DFT results

formula, symmetry, method, remark, result
SbAsOS2, Cmc21, BEEF-vdW, doubtful: it relaxed to a cell whose proportions differ from the given one's by over 8%, hole mass (harmonic mean over directions) 0.644 m_e; energy of mixing from As2OS2 and Sb2OS2 in the Cmc21 structure -1.027 meV/atom
Nb5Sn, P2/m, r²SCAN, -, volume 18.5 Å³ per atom